Calculated properties

Task: estimate the SevenNet-l3i5 (machine-learned potential) result for W5CoRu5Pt [Imm2, No. 44].
Answer: lowest optical phonon at the zone centre (negative if imaginary) 40.25 cm⁻¹

Q: What does MACE-MPA-0 (machine-learned potential) give for In4AlP4As [I-4m2, No. 119]?
A: The lowest optical phonon at the zone centre (negative if imaginary) is 51.52 cm⁻¹.

Task: estimate the HSE06 hybrid DFT result for HgBiP [R3m, No. 160] (remark: doubtful: it relaxed to a cell whose proportions differ from the given one's by over 8%).
Answer: lowest optical phonon at the zone centre (negative if imaginary) 16.35 cm⁻¹

Q: What does DFT (PBEsol) give for RbLiIrF6 [P312, No. 149]?
A: The lowest optical phonon at the zone centre (negative if imaginary) is 59.93 cm⁻¹.

Task: estimate the MACE-MPA-0+D3(BJ) (machine-learned potential) result for C22H19NOSe [P1].
Answer: lowest optical phonon at the zone centre (negative if imaginary) 33.60 cm⁻¹

Q: What does EAM (force field) give for AgPt7 [R-3m, No. 166]?
A: The lowest optical phonon at the zone centre (negative if imaginary) is 24.93 cm⁻¹.

Task: estimate the PET-OMAD-S (machine-learned potential) result for Zn2Al3 [P-3m1].
Answer: lowest optical phonon at the zone centre (negative if imaginary) 70.52 cm⁻¹

Q: What does MACE-MPA-0 (machine-learned potential) give for CdTiP2O8 [C2/m]?
A: The lowest optical phonon at the zone centre (negative if imaginary) is 20.18 cm⁻¹.

Task: estimate the PET-OMat-S (machine-learned potential) result for Cs2InCrCl6 [Fm-3m, No. 225] (remark: not the ground state).
Answer: lowest optical phonon at the zone centre (negative if imaginary) 16.13 cm⁻¹

Q: What does HSE06+D3(BJ) give for BNH2 [P43212]?
A: The lowest optical phonon at the zone centre (negative if imaginary) is 42.84 cm⁻¹.

Task: estimate the BEEF-vdW result for Hf2MoPt [P4/mmm, No. 123].
Answer: lowest optical phonon at the zone centre (negative if imaginary) 82.27 cm⁻¹

Task: estimate the PET-OMat-S (machine-learned potential) result for Zr2AuZn3 [R-3m, No. 166].
Answer: lowest optical phonon at the zone centre (negative if imaginary) 54.22 cm⁻¹

Task: estimate the DFT-LDA result for NbNiAs [P-62m, No. 189].
Answer: lowest optical phonon at the zone centre (negative if imaginary) 120.8 cm⁻¹

Task: estimate the r2SCAN meta-GGA result for ZnSiO3 [Ibam] (-2% uniaxial strain along [001]).
Answer: lowest optical phonon at the zone centre (negative if imaginary) -40.06 cm⁻¹, mean electronic relative permittivity 2.548 and long-wavelength refractive index (mean over directions) 1.596
Measurements on unstrained ZnSiO3 (amorphous) find a refractive index of 1.65 (at 589 nm).

Task: estimate the PET-OMAD-S (machine-learned potential) result for NbIr2Al [Fm-3m, No. 225].
Answer: lowest optical phonon at the zone centre (negative if imaginary) 35.85 cm⁻¹

Q: What does DFT (PBEsol) give for Sr2NiO3F [P4/nmm, No. 129]?
A: The lowest optical phonon at the zone centre (negative if imaginary) is 55.89 cm⁻¹.

Q: What does DFT (PBEsol) give for Pb4Sn2Se5Te [P3m1, No. 156]?
A: The lowest optical phonon at the zone centre (negative if imaginary) is 27.71 cm⁻¹.

Task: estimate the DFT (PBEsol) result for LaAgSb [P6_3/mmc, No. 194].
Answer: lowest optical phonon at the zone centre (negative if imaginary) 43.09 cm⁻¹

Task: estimate the PET-MAD-S 1.6 (machine-learned potential) result for CsHgTlCl6 [P312, No. 149].
Answer: lowest optical phonon at the zone centre (negative if imaginary) 30.91 cm⁻¹

Task: estimate the PET-OMat-S (machine-learned potential) result for Cr4ZnGa [P4/nmm, No. 129] (remark: not the ground state).
Answer: lowest optical phonon at the zone centre (negative if imaginary) 57.12 cm⁻¹

Task: estimate the MACE-MPA-0 (machine-learned potential) result for ZrTa2CrC4 [R3m, No. 160].
Answer: lowest optical phonon at the zone centre (negative if imaginary) 89.45 cm⁻¹

Task: estimate the DFT (PBEsol) result for RuCo6Ag3 [P3m1, No. 156].
Answer: lowest optical phonon at the zone centre (negative if imaginary) 29.96 cm⁻¹

Q: What does PET-MAD-S 1.6 (machine-learned potential) give for CdSr2RhO5 [Immm]?
A: The lowest optical phonon at the zone centre (negative if imaginary) is -131.1 cm⁻¹.

Q: What does EAM (force field) give for Co2PdNi4 [I4mm, No. 107]?
A: The lowest optical phonon at the zone centre (negative if imaginary) is 81.23 cm⁻¹.

Task: estimate the HSE06 hybrid DFT result for Pd5Ag2Se [I4mm, No. 107].
Answer: lowest optical phonon at the zone centre (negative if imaginary) 44.01 cm⁻¹

Q: What does MACE-MPA-0 (machine-learned potential) give for Sc6N [P-31m, No. 162]?
A: The lowest optical phonon at the zone centre (negative if imaginary) is 132.6 cm⁻¹.

Task: estimate the MACE-MPA-0 (machine-learned potential) result for Li2KAsI6 [R-3, No. 148].
Answer: lowest optical phonon at the zone centre (negative if imaginary) 39.14 cm⁻¹

Task: estimate the DFT (PBEsol) result for Au2CdSiTe4 [I-42m, No. 121].
Answer: lowest optical phonon at the zone centre (negative if imaginary) 18.37 cm⁻¹

Task: estimate the MACE-MPA-0 (machine-learned potential) result for RbPrCdSe3 [Cmcm].
Answer: lowest optical phonon at the zone centre (negative if imaginary) 28.19 cm⁻¹

Task: estimate the PET-OMat-S (machine-learned potential) result for Rh2VAl [Fm-3m, No. 225].
Answer: lowest optical phonon at the zone centre (negative if imaginary) 130.5 cm⁻¹

Task: estimate the PET-OMAD-S (machine-learned potential) result for TaNbAs2 [Cm].
Answer: lowest optical phonon at the zone centre (negative if imaginary) 71.64 cm⁻¹

Q: What does SevenNet-l3i5+D3(BJ) (machine-learned potential) give for Zn4SnSiO8 [P3m1, No. 156]?
A: The lowest optical phonon at the zone centre (negative if imaginary) is -68.03 cm⁻¹.